DFT results

tetragonal Ga₂Fe₂YC in P4/mmm, (001) biaxial strain, ε = -3%
functional: PET-OMat-S (machine-learned potential)
lowest zone-center optical phonon frequency (negative if imaginary): 134.2 cm-1

ZnSiN2 in I-42d, at 3 GPa
functional: PBEsol
lowest zone-center optical phonon frequency (negative if imaginary): 179.9 cm-1
lattice thermal conductivity (κ_xx + κ_yy + κ_zz)/3 at 300 K: 59.58 W/(m K)
lattice thermal conductivity perpendicular to the c axis at 300 K: 58.67 W/(m K)
lattice thermal conductivity in the c direction at 300 K: 61.38 W/(m K)
isotopically pure lattice thermal conductivity κ_pure at 300 K, averaged over x, y and z: 63.07 W/(m K)

orthorhombic Mg₂SO in Cmmm
functional: PBEsol
lowest zone-center optical phonon frequency (negative if imaginary): 52.20 cm-1
ε_∞ (isotropic average): 3.763
isotropically averaged refractive index n(λ → ∞): 1.940

tetragonal Hf₂GeN₄ in I-42d
functional: PBEsol
lowest zone-center optical phonon frequency (negative if imaginary): 78.44 cm-1
ε_∞ (isotropic average): 7.791
isotropically averaged refractive index n(λ → ∞): 2.791
n_e − n_o: 0.115

AlSb in P42/mnm, on the lattice of GaSb
functional: optB88-vdW
lowest zone-center optical phonon frequency (negative if imaginary): 14.87 cm-1

tetragonal Bi₃PdZr₂ in P-4m2
functional: PET-MAD-S 1.6 (machine-learned potential)
lowest zone-center optical phonon frequency (negative if imaginary): 40.42 cm-1

NiAs-type ScTe, (11-20) biaxial strain, ε = -1%
functional: MACE-MPA-0 (machine-learned potential)
lowest zone-center optical phonon frequency (negative if imaginary): 113.6 cm-1

Nb4GeSn3 in P-43m
functional: PET-OMat-S (machine-learned potential)
lowest zone-center optical phonon frequency (negative if imaginary): -63.18 cm-1